When a Ga atom (neighbours O at 1.82, 1.82, 1.87 and 1.88 Å; nearest metal Ga at 3.08 Å; 4.44 Å from the defect) at interstitial H (charge 0; as H on metal; nearest metals Zn at 1.9 Å, Ga at 2.7 Å, Ga at 3.0 Å, Ga at 3.2 Å and Zn at 3.4 Å) in amorphous oxide with a metal composition of In:Ga:Zn = 1:2:1 is calculated with LAK on r²SCAN geometries (remark: a learned potential made the glass; the structure isn't a minimum in HSE06; the isotropic part lacks core polarization; this form is never the stable one in HSE06), the isotropic ⁶⁹Ga hyperfine coupling is 19.9 MHz, the principal ⁶⁹Ga hyperfine value (smallest in size) is 17.1 MHz, the principal ⁶⁹Ga hyperfine value (middle in size) is 17.4 MHz and the principal ⁶⁹Ga hyperfine value (largest in size) is 25.3 MHz.
When a Ga atom (neighbours O at 1.86, 1.87, 1.87 and 1.88 Å; nearest metal Ga at 2.84 Å; 4.26 Å from the defect) at an O vacancy (charge +1; the missing O was bonded to 2 Ga and 2 Zn; nearest metals Zn at 1.9 Å, Ga at 2.0 Å, Ga at 2.5 Å, Zn at 2.6 Å and Zn at 3.1 Å) in a-GaZnO (Ga:Zn = 1:1) is calculated with LAK on r²SCAN geometries (remark: not checked against measurements; a learned potential made the glass; the isotropic part lacks core polarization; this form is never the stable one in HSE06), the isotropic ⁶⁹Ga hyperfine coupling is 74.3 MHz, the principal ⁶⁹Ga hyperfine value (smallest in size) is 70.5 MHz, the principal ⁶⁹Ga hyperfine value (middle in size) is 70.8 MHz and the principal ⁶⁹Ga hyperfine value (largest in size) is 81.6 MHz.
We ran r2SCAN on a Ga atom (neighbours O at 1.86, 1.91, 1.91 and 1.92 Å; nearest metal Ga at 2.82 Å; 1.78 Å from the defect) at an O vacancy holding one H (charge 0; as H on metal; the missing O was bonded to 3 Ga; nearest metals Ga at 1.4 Å, Ga at 1.8 Å, Ga at 2.6 Å, Ga at 3.4 Å and Ga at 3.5 Å) in amorphous Ga2O3 (remark: not checked against measurements; a learned potential made the glass; this method's Ga and In couplings were 30 to 70% too small in two measured radicals; the isotropic part lacks core polarization; this form is never the stable one in HSE06) and found that its isotropic ⁶⁹Ga hyperfine coupling is 340 MHz, its principal ⁶⁹Ga hyperfine value (smallest in size) is 308 MHz, its principal ⁶⁹Ga hyperfine value (middle in size) is 317 MHz and its principal ⁶⁹Ga hyperfine value (largest in size) is 396 MHz.
We ran HSE06 on r²SCAN geometries on a Ga atom (neighbours O at 1.85, 1.86, 1.89 and 2.10 Å; nearest metal Ga at 2.86 Å; 1.85 Å from the defect) with the most spin in its sphere at an O vacancy (charge +1; the missing O was bonded to 1 In, 1 Ga and 2 Zn; nearest metals Ga at 1.8 Å, Zn at 2.0 Å, In at 2.3 Å, Zn at 2.6 Å and Ga at 3.5 Å) in amorphous InGaZnO4 of low density (5.53 g/cm³) (remark: not checked against measurements; a learned potential made the glass; this method's Ga and In couplings were 30 to 70% too small in two measured radicals; the isotropic part lacks core polarization; this form is never the stable one in HSE06) and found that its isotropic ⁶⁹Ga hyperfine coupling is 836 MHz, its principal ⁶⁹Ga hyperfine value (smallest in size) is 805 MHz, its principal ⁶⁹Ga hyperfine value (middle in size) is 807 MHz and its principal ⁶⁹Ga hyperfine value (largest in size) is 897 MHz.
When a Ga atom (neighbours O at 1.82, 1.83 and 1.84 Å; nearest metal Ga at 2.99 Å; 1.98 Å from the defect) with the most spin in its sphere at an O vacancy (charge +1; the missing O was bonded to 3 Ga; nearest metals Ga at 2.0 Å, Ga at 2.1 Å, Ga at 2.4 Å, Ga at 2.8 Å and Ga at 3.3 Å) in a-InGaO (In:Ga = 1:2) is calculated with r2SCAN (remark: not checked against measurements; a learned potential made the glass; this method's Ga and In couplings were 30 to 70% too small in two measured radicals; the isotropic part lacks core polarization; this form is never the stable one in HSE06), the isotropic ⁶⁹Ga hyperfine coupling is 1519 MHz, the principal ⁶⁹Ga hyperfine value (smallest in size) is 1461 MHz, the principal ⁶⁹Ga hyperfine value (middle in size) is 1464 MHz and the principal ⁶⁹Ga hyperfine value (largest in size) is 1633 MHz.
We ran LAK on r²SCAN geometries on a Ga atom (neighbours O at 1.84, 1.85 and 1.88 Å; nearest metal Ga at 2.88 Å; 1.62 Å from the defect) with the most spin in its sphere at an O vacancy (charge +1; the missing O was bonded to 2 Ga and 1 Zn; nearest metals Ga at 1.6 Å, Zn at 2.0 Å, Ga at 2.5 Å, Zn at 2.9 Å and Ga at 3.1 Å) in a-GaZnO (Ga:Zn = 2:1) (remark: not checked against measurements; a learned potential made the glass; the isotropic part lacks core polarization; this form is never the stable one in HSE06) and found that its isotropic ⁶⁹Ga hyperfine coupling is 2584 MHz, its principal ⁶⁹Ga hyperfine value (smallest in size) is 2500 MHz, its principal ⁶⁹Ga hyperfine value (middle in size) is 2502 MHz and its principal ⁶⁹Ga hyperfine value (largest in size) is 2750 MHz.
We ran HSE06 on r²SCAN geometries on a Ga atom (neighbours O at 1.85, 1.89, 1.92, 1.97 and 2.11 Å; nearest metal Ga at 2.91 Å; 4.99 Å from the defect) at an O vacancy (charge +1; the missing O was bonded to 1 In and 3 Ga; nearest metals Ga at 1.9 Å, Ga at 2.2 Å, Ga at 2.3 Å, In at 2.5 Å and Ga at 3.4 Å) in a-InGaO (In:Ga = 1:5) (remark: not checked against measurements; a learned potential made the glass; this method's Ga and In couplings were 30 to 70% too small in two measured radicals; the isotropic part lacks core polarization; this form is never the stable one in HSE06) and found that its isotropic ⁶⁹Ga hyperfine coupling is 96.0 MHz, its principal ⁶⁹Ga hyperfine value (smallest in size) is 93.0 MHz, its principal ⁶⁹Ga hyperfine value (middle in size) is 93.0 MHz and its principal ⁶⁹Ga hyperfine value (largest in size) is 102 MHz.
When a Ga atom (neighbours O at 1.86, 1.91, 1.92 and 2.13 Å; H at 1.83 Å; nearest metal Ga at 3.00 Å; 1.83 Å from the defect) with the most spin in its sphere at an O vacancy holding two H (charge +1; as H2; the missing O was bonded to 1 In and 2 Ga; nearest metals Ga at 2.1 Å, In at 2.5 Å, Ga at 2.6 Å, Ga at 2.9 Å and Ga at 3.4 Å) in amorphous oxide with a metal composition of In:Ga:Zn = 1:4:1 is calculated with r2SCAN (remark: not checked against measurements; a learned potential made the glass; this method's Ga and In couplings were 30 to 70% too small in two measured radicals; the isotropic part lacks core polarization; this form is never the stable one in HSE06), the isotropic ⁶⁹Ga hyperfine coupling is 1443 MHz, the principal ⁶⁹Ga hyperfine value (smallest in size) is 1381 MHz, the principal ⁶⁹Ga hyperfine value (middle in size) is 1383 MHz and the principal ⁶⁹Ga hyperfine value (largest in size) is 1566 MHz.
When a Ga atom (neighbours O at 1.83, 1.85 and 1.88 Å; nearest metal Zn at 2.83 Å; 1.68 Å from the defect) with the most spin in its sphere at an O vacancy (charge +1; the missing O was bonded to 1 In, 1 Ga and 1 Zn; nearest metals Ga at 1.7 Å, Zn at 2.0 Å, In at 2.1 Å, In at 3.3 Å and Zn at 3.4 Å) in amorphous oxide with a metal composition of In:Ga:Zn = 2:1:2 is calculated with HSE06 on r²SCAN geometries (remark: not checked against measurements; a learned potential made the glass; the structure isn't a minimum in HSE06; this method's Ga and In couplings were 30 to 70% too small in two measured radicals; the isotropic part lacks core polarization; this form is never the stable one in HSE06), the isotropic ⁶⁹Ga hyperfine coupling is 1156 MHz, the principal ⁶⁹Ga hyperfine value (smallest in size) is 1100 MHz, the principal ⁶⁹Ga hyperfine value (middle in size) is 1101 MHz and the principal ⁶⁹Ga hyperfine value (largest in size) is 1268 MHz.
When a Ga atom (neighbours O at 1.84, 1.85 and 1.96 Å; nearest metal Ga at 2.88 Å; 1.8 Å from the defect) with the most spin in its sphere at an O vacancy (charge +1; the missing O was bonded to 1 In and 2 Ga; nearest metals Ga at 1.8 Å, In at 2.3 Å, Ga at 2.6 Å, Ga at 3.4 Å and Ga at 3.8 Å) in amorphous In-Ga-Zn oxide (In:Ga:Zn = 2:3:1) is calculated with HSE06 on r²SCAN geometries (remark: not checked against measurements; a learned potential made the glass; this method's Ga and In couplings were 30 to 70% too small in two measured radicals; the isotropic part lacks core polarization; this form is never the stable one in HSE06), the isotropic ⁶⁹Ga hyperfine coupling is 2522 MHz, the principal ⁶⁹Ga hyperfine value (smallest in size) is 2454 MHz, the principal ⁶⁹Ga hyperfine value (middle in size) is 2456 MHz and the principal ⁶⁹Ga hyperfine value (largest in size) is 2656 MHz.
When a Ga atom (neighbours O at 1.81, 1.90 and 1.94 Å; nearest metal Ga at 3.06 Å; 1.97 Å from the defect) with the most spin in its sphere at an O vacancy (charge +1; the missing O was bonded to 3 Ga; nearest metals Ga at 1.6 Å, Ga at 2.0 Å, Ga at 2.1 Å, Zn at 3.1 Å and Ga at 3.1 Å) in a-GaZnO (Ga:Zn = 5:1) is calculated with LAK on r²SCAN geometries (remark: not checked against measurements; a learned potential made the glass; the isotropic part lacks core polarization; this form is never the stable one in HSE06), the isotropic ⁶⁹Ga hyperfine coupling is 3363 MHz, the principal ⁶⁹Ga hyperfine value (smallest in size) is 3284 MHz, the principal ⁶⁹Ga hyperfine value (middle in size) is 3285 MHz and the principal ⁶⁹Ga hyperfine value (largest in size) is 3520 MHz.
When a Ga atom (neighbours O at 1.82, 1.85, 1.94 and 1.94 Å; nearest metal Zn at 2.94 Å; 7.2 Å from the defect) at an O vacancy (charge +1; the missing O was bonded to 2 Ga and 1 Zn; nearest metals Zn at 2.0 Å, Ga at 2.3 Å, Ga at 2.4 Å, Ga at 3.0 Å and In at 3.4 Å) in amorphous In-Ga-Zn oxide (In:Ga:Zn = 1:3:2) is calculated with HSE06 on r²SCAN geometries (remark: not checked against measurements; a learned potential made the glass; this method's Ga and In couplings were 30 to 70% too small in two measured radicals; the isotropic part lacks core polarization; this form is never the stable one in HSE06), the isotropic ⁶⁹Ga hyperfine coupling is 44.0 MHz, the principal ⁶⁹Ga hyperfine value (smallest in size) is 42.2 MHz, the principal ⁶⁹Ga hyperfine value (middle in size) is 42.3 MHz and the principal ⁶⁹Ga hyperfine value (largest in size) is 47.7 MHz.
We ran HSE06 on r²SCAN geometries on a Ga atom (neighbours O at 1.91, 1.92 and 1.93 Å; H at 1.73 Å; nearest metal Zn at 2.61 Å; 1.73 Å from the defect) with the most spin in its sphere at an O vacancy holding one H (charge 0; as H on metal; the missing O was bonded to 2 Ga and 1 Zn; nearest metals Ga at 1.8 Å, Zn at 2.0 Å, Ga at 2.4 Å, Zn at 2.5 Å and Zn at 3.1 Å) in amorphous oxide with a metal composition of In:Ga:Zn = 1:3:6 (remark: not checked against measurements; a learned potential made the glass; it may ionize in a larger cell; this method's Ga and In couplings were 30 to 70% too small in two measured radicals; the isotropic part lacks core polarization; this form is never the stable one in HSE06) and found that its isotropic ⁶⁹Ga hyperfine coupling is 1130 MHz, its principal ⁶⁹Ga hyperfine value (smallest in size) is 1069 MHz, its principal ⁶⁹Ga hyperfine value (middle in size) is 1073 MHz and its principal ⁶⁹Ga hyperfine value (largest in size) is 1249 MHz.
When a Ga atom (neighbours O at 1.84, 1.84 and 1.88 Å; nearest metal Ga at 3.03 Å; 1.98 Å from the defect) with the most spin in its sphere at an O vacancy (charge +1; the missing O was bonded to 2 In, 1 Ga and 1 Zn; nearest metals Ga at 2.0 Å, Zn at 2.5 Å, In at 2.7 Å, In at 3.1 Å and In at 3.6 Å) in amorphous oxide with a metal composition of In:Ga:Zn = 3:2:1 is calculated with r2SCAN (remark: not checked against measurements; a learned potential made the glass; it may ionize in a larger cell; this method's Ga and In couplings were 30 to 70% too small in two measured radicals; the isotropic part lacks core polarization; this form is never the stable one in HSE06), the isotropic ⁶⁹Ga hyperfine coupling is 1967 MHz, the principal ⁶⁹Ga hyperfine value (smallest in size) is 1904 MHz, the principal ⁶⁹Ga hyperfine value (middle in size) is 1908 MHz and the principal ⁶⁹Ga hyperfine value (largest in size) is 2088 MHz.
We ran HSE06 on r²SCAN geometries on a Ga atom (neighbours O at 1.83, 1.85 and 1.86 Å; H at 1.63 Å; nearest metal Ga at 3.02 Å; 1.63 Å from the defect) at an O vacancy holding two H (charge +1; as two H on metals; the missing O was bonded to 1 Ga and 2 Zn; nearest metals Ga at 1.9 Å, Zn at 2.0 Å, Zn at 2.2 Å, Zn at 3.2 Å and Ga at 3.3 Å) in amorphous oxide with a metal composition of In:Ga:Zn = 1:1:2 (remark: a learned potential made the glass; the structure isn't a minimum in HSE06; this method's Ga and In couplings were 30 to 70% too small in two measured radicals; the isotropic part lacks core polarization; this form is never the stable one in HSE06) and found that its isotropic ⁶⁹Ga hyperfine coupling is 34.2 MHz, its principal ⁶⁹Ga hyperfine value (smallest in size) is 28.7 MHz, its principal ⁶⁹Ga hyperfine value (middle in size) is 29.2 MHz and its principal ⁶⁹Ga hyperfine value (largest in size) is 44.6 MHz.
When a Ga atom (neighbours O at 1.82, 1.84, 1.86 and 2.20 Å; nearest metal Ga at 2.89 Å; 2.19 Å from the defect) at an O vacancy (charge +1; the missing O was bonded to 3 Ga; nearest metals Ga at 1.9 Å, Ga at 2.2 Å, Ga at 2.2 Å, Ga at 3.3 Å and In at 3.3 Å) in a-InGaO (In:Ga = 1:1) is calculated with LAK on r²SCAN geometries (remark: not checked against measurements; a learned potential made the glass; it may ionize in a larger cell; the isotropic part lacks core polarization; this form is never the stable one in HSE06), the isotropic ⁶⁹Ga hyperfine coupling is 190 MHz, the principal ⁶⁹Ga hyperfine value (smallest in size) is 180 MHz, the principal ⁶⁹Ga hyperfine value (middle in size) is 181 MHz and the principal ⁶⁹Ga hyperfine value (largest in size) is 209 MHz.
When a Ga atom (neighbours O at 1.80, 1.84 and 1.87 Å; nearest metal Zn at 2.89 Å; 1.73 Å from the defect) with the most spin in its sphere at an O vacancy (charge +1; the missing O was bonded to 2 Ga and 1 Zn; nearest metals Ga at 1.7 Å, Zn at 1.9 Å, Zn at 2.5 Å, Ga at 3.2 Å and Zn at 3.6 Å) in a-GaZnO (Ga:Zn = 1:2) is calculated with r2SCAN (remark: not checked against measurements; a learned potential made the glass; this method's Ga and In couplings were 30 to 70% too small in two measured radicals; the isotropic part lacks core polarization; this form is never the stable one in HSE06), the isotropic ⁶⁹Ga hyperfine coupling is 1353 MHz, the principal ⁶⁹Ga hyperfine value (smallest in size) is 1289 MHz, the principal ⁶⁹Ga hyperfine value (middle in size) is 1290 MHz and the principal ⁶⁹Ga hyperfine value (largest in size) is 1480 MHz.